Computed values

formula & symmetry & case & theory & remark & result \\
\hline
BeZnS$_2$ & #115 & -2.4% uniaxial strain along [001] & MACE-MPA-0 (machine-learned potential) & - & strain energy E$_s$ 2.298 meV/atom; uniaxial stress σ (positive in tension) -1.738 GPa \\
alpha-trimagnesium diantimonide & - & -1.5% biaxial strain in the (0001) plane & DFT-PBEsol & - & strain energy E$_s$ 3.880 meV/atom; average in-plane normal stress (+ tensile, − compressive) -1.634 GPa \\
2H-zinc(II) sulfide & - & +1% uniaxial strain along [0001], other dimensions held & Stillinger-Weber (force field) & - & strain energy E$_s$ 0.599 meV/atom; uniaxial stress σ (positive in tension) 0.983 GPa \\
zincblende aluminium arsenide & - & +1% biaxial strain in the (111) plane & GFN1-xTB (tight binding) & - & strain energy E$_s$ 1.630 meV/atom; average in-plane normal stress (+ tensile, − compressive) 1.215 GPa \\
AlBNP & #156 & +0.8% biaxial strain in the (0001) plane & PW91 & - & strain energy E$_s$ 1.941 meV/atom; average in-plane normal stress (+ tensile, − compressive) 3.218 GPa \\
zincblende indium(III) phosphide & #216 & -2% uniaxial strain along [111] & PET-OMat-S+D3(BJ) (machine-learned potential) & - & strain energy E$_s$ 3.352 meV/atom; uniaxial stress σ (positive in tension) -2.049 GPa \\
B$_2$NP & #38 & -4.5% uniaxial strain along [100], other dimensions held & PBE+D3 & - & strain energy E$_s$ 35.09 meV/atom; uniaxial stress σ (positive in tension) -23.32 GPa \\
stishovite (silicon dioxide) & #136 & -2% uniaxial strain along [110] & PBEsol+D3(BJ) & - & strain energy E$_s$ 6.155 meV/atom; uniaxial stress σ (positive in tension) -13.03 GPa \\
antifluorite Rb2S & Fm-3m & +2.25% uniaxial strain along [001] & PET-MAD-S 1.6 (machine-learned potential) & - & strain energy E$_s$ 1.546 meV/atom; uniaxial stress σ (positive in tension) 0.578 GPa \\
NaCl-type calcium monoselenide & - & +2% biaxial strain in the (001) plane, other dimensions held & DFT-PBEsol & - & strain energy E$_s$ 7.831 meV/atom; average in-plane normal stress (+ tensile, − compressive) 2.413 GPa \\
rocksalt lithium iodide & - & +1.5% biaxial strain in the (001) plane & DFT-PBEsol & - & strain energy E$_s$ 1.482 meV/atom; average in-plane normal stress (+ tensile, − compressive) 0.647 GPa \\
w-BN & P63mc & -2.4% biaxial strain in the (10-10) plane & DFT-r2SCAN & - & strain energy E$_s$ 24.44 meV/atom; average in-plane normal stress (+ tensile, − compressive) -28.17 GPa \\
cubic gallium(III) arsenide & - & +1.5% biaxial strain in the (111) plane & DFT-PBEsol & - & strain energy E$_s$ 4.844 meV/atom; average in-plane normal stress (+ tensile, − compressive) 2.221 GPa \\
face-centered cubic elemental silver & - & -1.5% biaxial strain in the (001) plane & SevenNet-l3i5 (machine-learned potential) & - & strain energy E$_s$ 1.931 meV/atom; average in-plane normal stress (+ tensile, − compressive) -1.198 GPa \\
Föppl-structure dilithium peroxide & - & +3% biaxial strain in the (11-20) plane, other dimensions held & PET-OMat-S (machine-learned potential) & - & strain energy E$_s$ 7.530 meV/atom; average in-plane normal stress (+ tensile, − compressive) 4.511 GPa \\
ScInN$_2$ & #166 & +2.4% biaxial strain in the (10-10) plane, other dimensions held & MACE-MPA-0 (machine-learned potential) & - & strain energy E$_s$ 14.71 meV/atom; average in-plane normal stress (+ tensile, − compressive) 7.581 GPa \\
In & I4/mmm & +1% biaxial strain in the (001) plane & PET-OMAD-S (machine-learned potential) & doubtful & strain energy E$_s$ 0.022 meV/atom; average in-plane normal stress (+ tensile, − compressive) 0.153 GPa \\
cadmium diarsenide & #98 & -1.6% biaxial strain in the (001) plane & RPBE & - & strain energy E$_s$ 3.084 meV/atom; average in-plane normal stress (+ tensile, − compressive) -0.803 GPa \\
Al2BP3 & I-4m2 & -0.5% uniaxial strain along [100] & PET-OMat-S (machine-learned potential) & - & strain energy E$_s$ 0.246 meV/atom; uniaxial stress σ (positive in tension) -0.847 GPa \\
tetragonal lanthanum carbide & #139 & +2% biaxial strain in the (001) plane, other dimensions held & SevenNet-0 (machine-learned potential) & - & strain energy E$_s$ 8.275 meV/atom; average in-plane normal stress (+ tensile, − compressive) 3.673 GPa \\
wurtzite carborundum & - & +3% biaxial strain in the (0001) plane & r2SCAN+D4 & - & strain energy E$_s$ 33.94 meV/atom; average in-plane normal stress (+ tensile, − compressive) 16.88 GPa \\
sphalerite zinc telluride & - & -0.8% biaxial strain in the (001) plane & PBE+D3(BJ) & - & strain energy E$_s$ 0.729 meV/atom; average in-plane normal stress (+ tensile, − compressive) -0.514 GPa \\
SiSn & #186 & +1.5% biaxial strain in the (0001) plane & PET-OMAD-S (machine-learned potential) & - & strain energy E$_s$ 4.429 meV/atom; average in-plane normal stress (+ tensile, − compressive) 1.749 GPa \\
B$_2$NAs & #115 & -2% biaxial strain in the (001) plane & GFN1-xTB (tight binding) & - & strain energy E$_s$ 11.17 meV/atom; average in-plane normal stress (+ tensile, − compressive) -9.677 GPa \\